First-principles data

SrTb2S4 (space group Pnma) / DFT (r2SCAN) / formation energy -2.46 eV/atom
CsPO₂S (space group P1̄, triclinic) / r2SCAN+rVV10 / isochoric specific heat at 298 K 0.409 J/(g K)
MgZrPt₂Sb₂ (space group I4̄2d, tetragonal) / r2SCAN with spin–orbit coupling (remark: The undoped crystal's own electrons and holes change the coefficient by 10 μV/K or more up to 10¹⁹ per cm³ at 600 K and up to 10¹⁹ at 900 K, and the second set's often at heavier doping and lower temperature too. Those values hang on the gap, and on giving electrons and holes the same relaxation time. HSE06 gives these bands a gap of 0.46 eV) / undoped conductivity over relaxation time (a, 300 K) 0.0053 ×10¹⁸ per Ω m s / undoped conductivity over relaxation time (a, 600 K) 0.14 ×10¹⁸ per Ω m s / undoped conductivity over relaxation time (a, 900 K) 0.63 ×10¹⁸ per Ω m s / undoped conductivity over relaxation time (c, 300 K) 0.012 ×10¹⁸ per Ω m s / undoped conductivity over relaxation time (c, 600 K) 0.24 ×10¹⁸ per Ω m s / undoped conductivity over relaxation time (c, 900 K) 0.85 ×10¹⁸ per Ω m s
KNdTe₂ (space group R3̄m, rhombohedral) / r2SCAN+rVV10 / highest phonon frequency 169 cm-1 / highest longitudinal phonon frequency at gamma 169 cm-1 / mean phonon frequency 99 cm-1 / Debye temperature of the mean phonon frequency 189 K / widest phonon gap 0 cm-1 / zero point energy 18.4 meV/atom
NaTl-type NaIn / HSE06 with spin–orbit coupling / undoped Seebeck coefficient (300 K) -14 μV/K / undoped Seebeck coefficient (600 K) -26 μV/K / undoped Seebeck coefficient (900 K) -34 μV/K
Tl2CN2 (space group P-1) / r2SCAN+rVV10 / isochoric specific heat at 298 K 0.215 J/(g K)
Ba3Bi2Te2S4 (space group R-3m), holes / r2SCAN with spin–orbit coupling (remark: The undoped crystal's own electrons and holes change the coefficient by 10 μV/K or more up to 10¹⁸ per cm³ at 300 K, up to 10¹⁹ at 600 K and up to 10²⁰ at 900 K, and the second set's often at heavier doping and lower temperature too. Those values, of which some even have their sign reversed, hang on the gap, and on giving electrons and holes the same relaxation time. r2SCAN usually makes a gap too narrow. HSE06 gives these bands a gap of 0.33 eV) / Seebeck coefficient at 600 K (doping 1e+18 per cm³) -88 μV/K / Seebeck coefficient at 600 K (doping 1e+19 per cm³) 182 μV/K / Seebeck coefficient at 600 K (doping 1e+20 per cm³) 89 μV/K / Seebeck coefficient at 600 K (doping 1e+21 per cm³) 19 μV/K
CrSiAsO (space group P4/nmm, tetragonal) / DFT (r2SCAN) (remark: has imaginary modes; without LO-TO splitting) / highest zone-center phonon frequency 491 cm-1
HgCd3Te4 (space group I-42m) / r2SCAN and r2SCAN+rVV10 (remark: signs depend on the cell's orientation) / ions' part of the Pockels coefficient (r63) 1.86 pm/V / ions' part of the Pockels coefficient (r41) 1.70 pm/V
niobium tin carbide MAX phase / DFT (r2SCAN) (remark: without LO-TO splitting) / highest zone-center phonon frequency 622 cm-1
C40 niobium disilicide / DFT (r2SCAN) / resistivity at 300 K (a) 40 μΩ cm / resistivity at 300 K (c) 21 μΩ cm; vs measured: resistivity 39.2 μΩ cm (CrSi2 type, single crystal, in the basal plane, 298 K), resistivity 22.01 μΩ cm (single crystal, along c, 293 K)
Sr₃Ga₄O₉ (space group P1̄, triclinic), T = 600 K / DFT (r2SCAN) / frequency below which heat is carried (50%) 41 cm-1 / frequency below which heat is carried (90%) 176 cm-1
Sb₃TeS₆ (space group P2₁/m, monoclinic) / r2SCAN+rVV10 / formation energy -0.14 eV/atom
baddeleyite-type hafnium(IV) oxide / DFT (r2SCAN) / rms displacement along one axis at 0 K (Hf) 0.026 Å / rms displacement along one axis at 0 K (O) 0.052 Å
YAlWO6 (space group P-31c), at 300 K / DFT (r2SCAN) / frequency below which heat is carried in 100 nm grains (50%) 81 cm-1 / frequency below which heat is carried in 100 nm grains (90%) 224 cm-1
Pr3Au3Bi4 (space group I-43d), at 600 K / r2SCAN+rVV10 / frequency below which heat is carried in 100 nm grains (50%) 28 cm-1 / frequency below which heat is carried in 100 nm grains (90%) 61 cm-1
quartz-type BPO4 (space group P3121), holes / HSE06 with spin–orbit coupling / Seebeck coefficient at 300 K (doping 1e+18 per cm³) 750 μV/K / Seebeck coefficient at 300 K (doping 1e+19 per cm³) 552 μV/K / Seebeck coefficient at 300 K (doping 1e+20 per cm³) 357 μV/K / Seebeck coefficient at 300 K (doping 1e+21 per cm³) 179 μV/K
barium cadmium tantalate (space group P3̄m1, trigonal), p-type transport / HSE06 with spin–orbit coupling / Seebeck coefficient at 300 K (doping 1e+18 per cm³) 707 μV/K / Seebeck coefficient at 300 K (doping 1e+19 per cm³) 510 μV/K / Seebeck coefficient at 300 K (doping 1e+20 per cm³) 327 μV/K / Seebeck coefficient at 300 K (doping 1e+21 per cm³) 165 μV/K
Sc₃O₃(PO₄) (space group R3m, rhombohedral), p-type transport / r2SCAN with spin–orbit coupling / Seebeck coefficient at 900 K (doping 1e+18 per cm³) 857 μV/K / Seebeck coefficient at 900 K (doping 1e+19 per cm³) 659 μV/K / Seebeck coefficient at 900 K (doping 1e+20 per cm³) 460 μV/K / Seebeck coefficient at 900 K (doping 1e+21 per cm³) 263 μV/K
Ba₂SrTeO₆ (space group R3̄, rhombohedral) / DFT (r2SCAN) / static dielectric constant 16.5
LaBiO₃ (space group C2/c, monoclinic) / DFT (r2SCAN) / nearest neighbours (Bi–O) 2.10 Å / nearest neighbours (La–O) 2.38 Å
ZrFeSi (space group Pnma, orthorhombic) / DFT (r2SCAN) (remark: without LO-TO splitting) / highest zone-center phonon frequency 386 cm-1
ordered Sc₁.₅In₀.₅N (space group P6₃/mmc, hexagonal) / DFT (r2SCAN) / phonon-limited resistivity at 300 K 18.0 μΩ cm
BaInAsO (space group Pmc2₁, orthorhombic), n-type conduction / HSE06 with spin–orbit coupling / Seebeck coefficient at 600 K (doping 1e+18 per cm³) -437 μV/K / Seebeck coefficient at 600 K (doping 1e+19 per cm³) -245 μV/K / Seebeck coefficient at 600 K (doping 1e+20 per cm³) -92 μV/K